the gas-phase oxidative addition Ir(hfac)(CO)2 + NH3 → IrH(hfac)(NH2)(CO)2 (hfac: hexafluoroacetylacetonate) was studied in ωB97X-D3(BJ), where its separation in the product of the nitrogen and hydrogen atoms whose bond was cleaved equals 2.57 angstrom, its N–H Mayer bond order in the product (broken bond) equals 0.00, its Ir-N distance in the product (new bond) equals 2.02 angstrom, its Mayer bond order (MBO) of the newly formed Ir–N bond in the product equals 0.86, its Ir-H distance in the product (new bond) equals 1.57 angstrom and its Mayer bond order (MBO) of the newly formed Ir–H bond in the product equals 0.88.